Calculated properties

Ca2AcUO6 (R3) by r2SCAN+U -> magnetization M 0.10 μB/atom